Computed values

| Formula | Symmetry | Functional | ε(0) |
|---|---|---|---|
| Mg2GaAsN4 | Pmn21 | r2SCAN meta-GGA | 9 |